DFT results

Q: What does r²SCAN give for CaHfN2 (P4/nmm)?
A: The volume is 16 Å³ per atom.